HfPdAgAl in P-43m
functional: r2SCAN
average volume per atom: 17.0 A^3/atom

monoclinic KLi3H4Se4 in P2
functional: PBEsol
remark: without LO-TO splitting
top zone-centre optical mode: 2274 cm⁻¹

hexagonal TaW3Se8 in P-6m2, +1% [11-20] uniaxial strain
functional: r2SCAN+D3(BJ)
unit-cell parameter c: 25.97 Å
theoretical density: 8.969 g/cm^3
mean nearest-neighbour distance: 2.542 Å
shortest W–neighbor distance in the first coordination shell: 2.535 Å
maximum first-shell bond length around tungsten: 2.544 Å
average strain perpendicular to the loading direction: -0.186 %

hexagonal Ta4MgC2As in P-6m2
functional: PET-OMat-S (machine-learned potential)
remark: without LO-TO splitting
top zone-centre optical mode: 652 cm⁻¹

trigonal Ga2Al4As3Sb3 in P3m1
functional: PET-OMat-S (machine-learned potential)
average volume per atom: 27.0 A^3/atom

tetragonal CrPt2Zn in P4/mmm
functional: HSE06
electronic density of states near the Fermi level (within about 0.4 eV): 0.506 states/eV per atom
largest single-site spin moment (m_max): 3.500 Bohr magnetons

orthorhombic NbZrB2 in Amm2
functional: PBEsol
calculated bandgap: 0.00 eV

triclinic Au5AsS4 in P-1
functional: PET-OMat-S (machine-learned potential)
remark: doubtful: it relaxed to a cell whose proportions differ from the given one's by over 8%
G_VRH: 13.47 GPa
VRH Young's modulus: 36.20 GPa
Poisson's ratio (Voigt–Reuss–Hill average): 0.344
polycrystalline longitudinal sound velocity: 2.475 km/s
vt (polycrystal): 1.208 km/s
θD from the mean sound velocity: 145.6 K